Calculated properties

Crystal  Space group  System  Theory  Remark  Result
the reaction CH3CH(CH2)NCHCNC* → CH3C(CH2)NCHCNC* + H* on Ni-terminated δ-Ni2Si(100) (axes b < a < c)  -  -  r²SCAN+rVV10//rev-vdW-DF2  not checked against measurements  reaction energy (each species adsorbed separately) -0.30 eV
bare InP(110) surface  -  etch step *InF + F2(g) → *InF-F + F (on 1 P) (F2 splitting its F-F bond; once the site has reacted with 1 F2), surface area of 1.47 nm² per cell  HSE06-D3(BJ)//r²SCAN+rVV10  not checked against measurements  adsorption energy before reaction (negative if bound) -0.01 eV; reaction energy (from the separated reactants to the product) -5.73 eV
a-InGaZnO (In:Ga:Zn = 1:3:2)  -  O atom (bonded to 1 In, 1 Ga and 1 Zn; 2.57 Å from the defect) at an O vacancy holding one H (charge +1; as H on metal; the missing O was bonded to 1 In, 1 Ga and 2 Zn; nearest metals Ga at 1.8 Å, Zn at 1.9 Å, In at 2.4 Å, Zn at 2.6 Å and Ga at 3.6 Å)  HSE06 on r²SCAN geometries  such values missed their lab check; a learned potential made the glass  quadrupole coupling C_Q of ¹⁷O 5.75 MHz
dicobalt hexacarbonyl tert-butylacetylene adsorbed on a free monolayer of MoS2, with one top S in 16 missing  -  adsorbed without dissociation, 0.72/nm²  r²SCAN+rVV10  -  net Bader charge on the adsorbate -0.04 e; vacuum level shift on adsorption 0.12 eV
ordered In0.75Al0.25As  P-43m  Si_i, alloy with an ordered atomic arrangement  G0W0 from r²SCAN + r²SCAN+rVV10 relaxation energies  a charge may not be stable; a lower state may be missing; the guest may have taken a host atom's site; spin-orbit coupling matters here, and is left out; an unsure finite-size correction; not converged with the cell's size; not checked against measurements  transition level above valence band (+4/+2) 0.15 eV
bond breaking in a free YS molecule to give neutral Y and S atoms  -  -  PBE0-D3(BJ)//ωB97X-D3(BJ)  not checked against measurements; an atom's spin-orbit lowering may be too small  bond dissociation energy at 0 K 5.48 eV
a 6-atom Ni cluster on bare tetragonal W2N(001), of the β-Mo2N type  -  lowest form found, unreacted with the surface  DFT-PBEsol  the same calculation in r2SCAN+rVV10 missed its lab check; rests on an intact structure that is metastable against reacting with the surface; the surface is metastable, as it has a lower form; the flat form isn't level  binding energy per atom against isolated adatoms (positive if bound) 0.02 eV; energy to detach one atom as an isolated adatom -0.02 eV; energy per atom relative to the bulk metal 0.20 eV; binding energy per atom against free atoms (positive if bound) 5.26 eV; energy to split into adsorbed clusters of 4 and 2 atoms 0.69 eV; energy to split into adsorbed clusters of 3 and 3 atoms 0.00 eV
single gas-phase pair of neutral P and Pb atoms  -  lowest-energy state found, zero impact parameter, as a function of c.m. collision energy  scalar-relativistic ωB97M-V  not checked against measurements; lacks spin-orbit coupling, which matters here  distance of closest approach (at 1 eV) 1.849 Å; distance of closest approach (at 3 eV) 1.763 Å; distance of closest approach (at 10 eV) 1.594 Å; distance of closest approach (at 30 eV) 1.371 Å; distance of closest approach (at 100 eV) 1.087 Å
a-SiO2 (4.1 OH/nm²)  -  reaction [C4H7O2]* + Hf(NMe2)4 → NMe2* + [C4H7O2]Hf(NMe2)3 (Hf(NMe2)4 = tetrakis(dimethylamido)hafnium) at a full inhibitor layer of butanoic acid (bound by nPrCOOH + OH* → C4H7O2* + H2O; 3.4 per nm²), A = 1.45 nm² per cell  ωB97M-V//r²SCAN+rVV10  not checked against measurements; an unconfirmed saddle; one patch of a glass that a learned potential made; the slab has a lower form  transition-state energy (relative to the separated reactants) 0.40 eV; activation barrier (from the adsorbed state) 1.37 eV
single gas-phase pair of neutral Ni and Cu atoms  -  vs. Ecm, classical scattering on the repulsive part of V(r), lowest state found  scalar-relativistic LDA  not checked against measurements  momentum-transfer cross section (at 100 eV) 3.32 Å²; momentum-transfer cross section (at 300 eV) 2.10 Å²; momentum-transfer cross section (at 1000 eV) 1.11 Å²; momentum-transfer cross section (at 3000 eV) 0.579 Å²
gaseous Ru(dmpd)2⁻  -  doublet, rearranged, anion of: bis(2,4-dimethylpentadienyl)ruthenium  ωB97X-D3(BJ)  the ion is at best metastable  zero-point energy 8.695 eV
hcp Ru (10-12)[1-210] symmetric tilt grain boundary containing P  -  most open Ru substitutional site, solute coverage 1/0.69 nm⁻²  DFT-r2SCAN  this method missed its lab check  segregation energy from a substitutional site in bulk Ru (negative if bound) 0.11 eV
P/Cu(111) adlayer system with atomic P  -  in-plane cell area 0.9 nm²  rev-vdW-DF2  -  work function (8.9 per nm²) 5.13 eV; mean Bader charge per adsorbate (8.9 per nm²) -0.14 e; work function (11.1 per nm²) 5.03 eV; mean Bader charge per adsorbate (11.1 per nm²) -0.12 e; work function (13.3 per nm²) 4.97 eV; mean Bader charge per adsorbate (13.3 per nm²) -0.10 e
Si(110) surface with its remaining dangling bonds terminated by H  -  reaction SnH3* → SnH* + H2(g) (elimination from an adsorbed fragment; the group's H leaves with one of its own H atoms) at two bonded surface atoms (Ge-SnH3 and Ge-H), A = 1.25 nm² per surface cell  r²SCAN+rVV10  not checked against measurements; the surface rearranged as it relaxed  reaction energy (to the separated products) 0.56 eV; reaction energy (to the adsorbed products, before desorption) 0.51 eV; desorption energy of the gaseous product 0.05 eV
BPSG (Si28B6P4O75 model, Si:B:P = 14:3:2)  -  reaction P-O + H2 → P-H + H-O of one molecule with one P-O bond, activated complex at one representative 1.56 Å bond, target P linked to 4 O, leaving-group O linked to 1 P and 1 Si at 143° to that bond  r²SCAN+rVV10  the glass is a bond-switching model; other bonds change too; the highest of 2 saddles; the H passes by way of another atom; a higher saddle may lie on the way  imaginary wavenumber with the rest of the glass held still 907 cm-1; distance from the attacked P to the leaving O 1.54 Å; distance from the attacked P to the molecule's attacking H 2.08 Å; distance from the molecule's attacking H to the transferred H 1.27 Å; distance from the leaving O to the transferred H 2.70 Å
O atom elimination from HfOCl2 upon gas-phase electron capture to leave the HfCl2⁻ anion  -  -  ωB97M-V//ωB97X-D3(BJ)  not checked against measurements  thermochemical threshold energy at 0 K 5.83 eV
beta-Si3N4  P63/m  Pb on Si's site, net spin 1 μB at charge -1 and 0 μB at charge -2  DFT-r2SCAN  one charge is never the lowest (negative U); it has rearranged away from the named sites; one vibration describes it poorly; such values missed their lab check  Huang Rhys factor (charge -1, from the geometry of charge -2) 26; effective phonon energy (charge -1, along the -1/-2 configuration coordinate) 19 meV; Huang Rhys factor (charge -2, from the geometry of charge -1) 180; effective phonon energy (charge -2, along the -1/-2 configuration coordinate) 15 meV
the aqueous conversion of [Bi(NH3)2(OH)(H2O)3]²⁺ (octahedral, singlet) to [Bi(NH3)2(OH)(H2O)4]²⁺ (pentagonal bipyramidal, singlet)  -  balanced by liquid water  ωB97M-V/SMD//B3LYP-D4 with 12 explicit outer waters and a learned potential's vibrations  not checked against measurements; unsure by about 10 kJ/mol  standard Gibbs energy change at 25 °C 2.0 kJ/mol
amorphous form of InGaZnO4  -  Zn atom (bonded to 4 O; to 5 O without the defect; 2.42 Å from the defect) at an O vacancy (charge 0; the missing O was bonded to 1 In, 1 Ga and 1 Zn; nearest metals Ga at 1.8 Å, In at 2.1 Å, Zn at 2.4 Å, Ga at 2.8 Å and Ga at 3.2 Å)  LAK on r²SCAN geometries  such values missed their lab check; a learned potential made the glass; it may ionize in a larger cell  quadrupole coupling C_Q of ⁶⁷Zn 42.4 MHz
Si(110) with adsorbed H covering the rest of the surface  -  band of the umbrella of GeH3 bonded to Ge (one mode per cell) at the reacting site before the step GeH3* → GeH* + H2(g) (at two bonded surface atoms (Ge-GeH3 and Ge-H)), in-plane cell area of 1.3 nm²  rev-vdW-DF2  not checked against measurements  infrared intensity (per cell, field normal to the surface) 91 km/mol
Ta  Im-3m  substitutional Bi on the Ta site at the 1/2⟨111⟩ screw dislocation, dislocation with b = 1/2⟨111⟩ lying along ⟨111⟩, defect–image distance 8.5 Å along the line  DFT-PBEsol  -  distance from Bi to its nearest atom (in the bulk) 2.9 Å; Löwdin charge of Bi (in the bulk) 0.00 e
C interstitial at the asymmetric Σ75 (3 -4 0)/(2 -11 10) grain boundary in bcc Mo (52.2°)  -  140 sites prescreened with a machine-learned potential, this one at rank 87 from the most stable, 0.67 solute atoms per square nanometre  DFT-PBEsol  not checked against measurements  segregation energy from its most stable site in bulk Mo (negative if bound) -0.64 eV
CH3OH adspecies on the Al termination of RuAl(100)  -  -  rev-vdW-DF2  this method missed its lab check on binding energies  harmonic free energy of adsorption at 10 Pa (200 °C) 0.43 eV; harmonic free energy of adsorption at 10 Pa (300 °C) 0.66 eV; harmonic free energy of adsorption at 10 Pa (400 °C) 0.89 eV
gaseous InMeF2  -  name: difluoro(methyl)indium  CCSD(T)//ωB97X-D3(BJ)  not checked against measurements  vertical ionization energy 11.80 eV; adiabatic ionization energy 10.61 eV; vertical electron affinity 0.33 eV; adiabatic electron affinity 1.39 eV; anion vertical detachment energy 2.37 eV
(11-20) face of alpha-AlF3  -  reaction Al* + 3 F* + Hhfac(g) → Al vacancy + AlF2(hfac)(g) + HF(g) at a top Al atom (originally bonded to 5 F), surface area of 1.39 nm² per cell  ωB97M-V//r²SCAN+rVV10  r2SCAN+rVV10 missed its lab check on which materials etch  overall reaction energy per atom removed 3.12 eV
α-Al2O3 (0001) (hydroxylated, bridging OH: 15.3 nm⁻²)  -  C atom (in C6H17HfN2O; bonded to 3 H and C; one of 2 alike) of the adsorbed product of the step O-Hf(NEtMe)3* + H2O → O-Hf(NEtMe)2(OH)* + HNEtMe (earlier: Hf(NEtMe)4 binds at O-H and loses NEtMe as HNEtMe), coverage = 0.73/nm2  HSE06 ΔSCF on r²SCAN+rVV10 geometries  its lab check passed, but had no case like this; the product may have lower forms  core-level C 1s binding energy (from the vacuum level of the adsorbate-free surface, calibrated to one measured line) 288.77 eV
reaction SnOCl(g) → SnO(g) + Cl(g)  -  -  B2GP-PLYP-D3(BJ)//ωB97X-D3(BJ)  not checked against measurements  bond dissociation energy at 0 K 1.63 eV
amorphous In-Ga-Zn oxide (In:Ga:Zn = 1:4:1)  -  O atom (bonded to 1 In and 2 Ga; 2.96 Å from the defect) at an O vacancy (charge 0; the missing O was bonded to 3 Ga; nearest metals Ga at 1.4 Å, Ga at 1.6 Å, Ga at 2.1 Å, Ga at 2.8 Å and Ga at 3.4 Å)  DFT-r2SCAN  such values missed their lab check; a learned potential made the glass  quadrupole coupling C_Q of ¹⁷O 5.91 MHz; field-gradient asymmetry η 0.55
one oxygen atom introduced into the amorphous Ta4N structure  -  averaged over cells, excluding ZPE  DFT-r2SCAN  not checked against measurements; a most stable site has a host atom moved to another place, and a lower one may have been missed; for H in metallic glasses such barriers are mostly above the measured ones; a learned potential made the glass  activation energy of diffusion 2.05 eV
Al,Gd-codoped polar orthorhombic (Pca2_1) HfO2 with Al on 3.12% and Gd on 3.12% of the cation sites and compensating vacancies on 1.56% of the O sites  -  stress-free, Hf30AlGdO63 SQS supercell, one configuration  r²SCAN+rVV10  -  effective coordination number of Al 4.9; mean bond length of Al 1.882 Å; effective coordination number of Hf 6.6; mean bond length of Hf 2.126 Å; effective coordination number of Gd 6.8; mean bond length of Gd 2.285 Å
CCN adsorbed on Si-terminated Mo3Si(110)  -  -  optB88-vdW//rev-vdW-DF2  the same calculation in rev-vdW-DF2 missed its lab check  formation energy (against CH4(g), NH3(g) and H2(g)) 3.88 eV
SrZrO3 crystallized in a perovskite lattice  -  (111)-oriented single-domain P21/c film, misfit strain um = -2%, pseudocubic axes ordered a ≤ b ≤ c, 0 K, fixed-strain boundary conditions  r²SCAN+rVV10 with PBEsol's Born charges and ε∞  not checked against measurements  lowest principal static permittivity 27.4; middle principal static permittivity 28.4; highest principal static permittivity 33.5